First-principles data

r2SCAN+rVV10 gives monoclinic lanthanum silver antimonide (LaAg3Sb2) (P2/c) a volume per atom of 23.5 Å³/atom.
r2SCAN gives RbN (C2/m) a volume per atom of 37.3 Å³/atom.